At the DFT-PBEsol level, a neutral Sn-on-Si antisite defect (Sn<sub>Si</sub>) in SnSiO<sub>4</sub> (space group P-42<sub>1</sub>m) (24-atom cell, from the pure elements) (remark: doubtful) shows a defect formation energy of 3.65 eV.